Simulation summary

Compound; Space group; Case; Method; Remark; Result
normal spinel Mg2SnO4; -; temperature: 300; r2SCAN; -; lattice thermal conductivity along the c axis at 300 K (BTE, r2SCAN) 27.70 W/mK
Hf4Ta3Mo4Os; R3m, no. 160; -; r2SCAN; -; B0 200 GPa
MgNiSi; Pnma, no. 62; -; r2SCAN; -; "modulus of rigidity (G) 61 GPa; Young's modulus of elasticity 156 GPa"
MgAl4Te7; P1, no. 1; -; HSEsol; -; computed band-gap energy 2.02 eV
CsAsTe; P-421c; (111) surface; r²SCAN+rVV10; perhaps lowered by a distortion; surface formation energy 0.26 J m-2
ZrCuPS; P3m1; (10-13) surface; r2SCAN; may be polar; surface formation energy 0.69 J m-2
PoO2; P63/mmc; -; r²SCAN with spin-orbit coupling; -; signed inversion gap at the r2SCAN level (positive if normal, negative if inverted) -0.29 eV
Ba4YBi2TaO12; P2/m, no. 10; -; an optimally tuned hybrid with spin-orbit coupling; -; computed band-gap energy 2.14 eV
RaTiO3; P4mm, no. 99; -; r2SCAN; -; "optical permittivity ε_opt 5.18; frequency of the softest optical mode at the Brillouin-zone center -141 cm⁻¹; max. Gamma-point phonon frequency (incl. LO/TO splitting) 771 cm⁻¹"
Bi2MoO6(140); Pca21, no. 29; -; r2SCAN; perhaps lowered by a distortion; surface formation energy 0.53 J m-2
PbMoO4(100); I41/amd, no. 141; -; r2SCAN; -; surface formation energy 0.23 J m-2
NiSi3P4; Pmn21, no. 31; -; r2SCAN; -; ΔEf -0.28 eV per atom
ScZr3Ru4; Pmm2, no. 25; -; r2SCAN; -; mean atomic volume 17.6 Å³/atom
Ni5Ge3; P63/mcm, no. 193; -; r2SCAN; -; "mass density 8.65 g/cm³; ΔE vs. competing phases 82 meV per atom; cohesive energy 4.55 eV per atom; Fermi-level density of states 0.42 per eV per atom"
IrAlSi(101); Aea2, no. 41; -; r2SCAN; may be polar; surface formation energy 1.71 J m-2
NbSi2P4; R3m; -; r²SCAN+D4; -; mean atomic volume 19.3 Å³/atom
Y2TiNb3N8(203); Cm, no. 8; -; r2SCAN; -; surface formation energy 1.60 J m-2
Sn5O9; P2/m, no. 10; -; r2SCAN; -; ΔEf -1.78 eV per atom
PdPt2Se3; P42/mbc; -; HSE06; -; mean atomic volume 19.8 Å³/atom
Pr4BiPdSe3; Amm2, no. 38; -; r²SCAN+rVV10, from the optical spectrum; -; intraband plasma frequency 3.18 eV
RuAs4; C2/m, no. 12; -; r²SCAN+rVV10; -; mean atomic volume 19.4 Å³/atom
ScSiSe3; R-3, no. 148; temperature: 300; Boltzmann equation in r²SCAN+rVV10; -; "κl,avg (300 K, phonon BTE, r2SCAN) 7.85 W/mK; lowest directional κL at 300 K (r2SCAN, phonon BTE) 1.64 W/mK; ratio of largest to smallest principal lattice thermal conductivity at 300 K from the phonon Boltzmann equation at the r²SCAN level 6.67; mean ratio of phonon line width to phonon frequency at 300 K (DFT-BTE, r2SCAN) 0.91 %; off-diagonal fraction κOD/κL at 300 K (BTE, r2SCAN) 1.54 %"
CoOs2As6; P-1, no. 2; gap: HSE06, wavelength: 248, thickness: 500; r²SCAN with independent particles and HSE06's gap; -; "polarization anisotropy of the absorption onset 0.14 eV; α(248 nm) 165.49 per μm; photovoltaic efficiency limit for an absorber thickness of 500 nm 24.5 %; IPA optical dielectric constant 18.38"
HgScO2; R-3m; -; PBEsol; -; magnetic moment 0.00 μ_B/atom
Cd4Se3S(110); Pmn21, no. 31; -; r2SCAN; -; surface formation energy 0.34 J m-2
Pd3S(10-11); R32, no. 155; -; r2SCAN; perhaps lowered by a distortion; surface formation energy 0.70 J m-2
Ni3PtZn4; P4/mmm; -; r2SCAN; -; "modulus of rigidity (G) 69 GPa; Young's modulus of elasticity 184 GPa"
tolovkite (IrSbS); -; (201) surface; r²SCAN+rVV10; -; surface formation energy 1.79 J m-2
CuTiO3; P-1; gap: HSE06, wavelength: 193, period: 100, width: 27, height: 150; r²SCAN+U with the gap of HSE06, with independent particles; -; "n_film(193 nm) 2.19; k (film, λ = 193 nm) 1.25"
PbLa2O5; Pnma; -; HSE06; -; computed minimum direct band gap 3.15 eV
TiNi8Ga3; P2/m; -; r2SCAN; -; "modulus of rigidity (G) 86 GPa; Young's modulus of elasticity 225 GPa"
InI3; P-3; -; r2SCAN; -; "modulus of rigidity (G) 8 GPa; Young's modulus of elasticity 21 GPa"